Computed values

| Compound | Space group | Case | Method | Remark | Theoretical lowest direct band-gap energy E_dir [eV] | measured |
|---|---|---|---|---|---|---|
| SSeZr | P63mc | under 1 GPa pressure | r2SCAN+D3(BJ) | doubtful: the gap is so narrow that the bands may be crossed or inverted | 0.992 | - |
| YScGa2N4 | Cm | on the lattice of YScAl2N4 | DFT-LDA | - | 1.484 | - |
| GaK2Li3O4 | P21/c | - | RPBE | - | 3.631 | - |
| Mg3O4Zn | Pmmm | -3% uniaxial deformation along [100], cell otherwise fixed | HSE06@PBE | - | 5.590 | - |
| GeTiO4 | F-43m | -3% biaxial strain in the (001) plane | B3LYP | - | 6.363 | - |
| nevskite (BiSe) | P-3m1 | - | PBE0 | - | 0.757 | - |
| HfZrTi2O8 | Cm | - | DFT (PBE) | doubtful: the cell may not be fully relaxed | 2.478 | - |
| CSi | P-6m2 | [1-100] axis strained uniaxially by -1% | r2SCAN+rVV10 | - | 2.275 | unstrained CSi (3C, F-43m): smallest direct gap 6.0 eV (298 K) |